Formula	Space group	Case	Theory	Remark	Result
wurtzite CdS	P63mc	interstitial Mn	r²SCAN+rVV10 with HSE06 band edges	a lower state may be missing; less sure for a partly filled d or f shell	(2+/1+) charge transition level above the VBM 1.96 eV; (2+/1+) charge transition level below the CBM 0.26 eV
substitutional aluminum (Al_In) near the interface in an amorphous Al2O3-on-In3GaZn2O8 stack, both layers amorphous	-	4-coordinated site (all O) in amorphous In3GaZn2O8, 3.1 Å away from interface 1	r2SCAN meta-GGA	one site in one model; shallow levels aren't counted; includes a wider rearrangement of the stack	stable charge state q for any E_F in the a-In3GaZn2O8 gap 0.00 e
amorphous-phase Ga2O3	-	Ga atom (bonded to 4 O; to 5 O without the defect; 2.28 Å from the defect) at an O vacancy holding two H (charge +2; as one H on metal and a hydroxyl; the missing O was bonded to 3 Ga; nearest metals Ga at 1.8 Å, Ga at 1.9 Å, Ga at 2.3 Å, Ga at 3.0 Å and Ga at 3.7 Å)	r2SCAN meta-GGA	such values missed their lab check; a learned potential made the glass	⁷¹Ga C_Q 9.9 MHz; quadrupolar asymmetry parameter η_Q 0.86
elementary step CH3CH(CH3)OH* → CH3CH(CH3)O* + H* on Ru(0001) precovered with 1.9 cyclopentadienyl groups per nm²	-	supercell area of 1.59 nm²	harmonic transition-state theory on rev-vdW-DF2	this method missed its lab check on clean surfaces' barriers; may be too fast, as any rise to the separated fragments isn't counted	log10 k_fwd (s⁻¹) at 200 °C 9.3; log10 k_fwd (s⁻¹) at 300 °C 9.9; log10 k_fwd (s⁻¹) at 400 °C 10.4